Within GGA-PBEsol, a (001) film of Ba2CuP2O8 (about 13 Å thick, with Se for the outermost O) is found to have a net magnetization of 0.08 Bohr magnetons per atom. Within r2SCAN+rVV10, the (110) surface of tetragonal CrZnZr2 (P4/mmm, tetragonal) (d_slab = 11.5 Å) is found to have a net magnetization of 0.44 Bohr magnetons per atom.